Si-terminated TaSi$_{2}$(10$\bar{1}$2) with 15.7 F per nm² preadsorbed plus a further adsorbed F atom (periodic surface cell of 1.53 square nanometres) was studied in rev-vdW-DF2 (remark: the surface itself rearranges; the layer rearranges into a higher form than its reference, and a lower one may exist; the layer has a lower arrangement that the search missed; the search may have missed a lower arrangement of the layer; may include a further rebuilding of the surface), where its minimum adsorbate–surface F–Si distance equals 1.59 Å.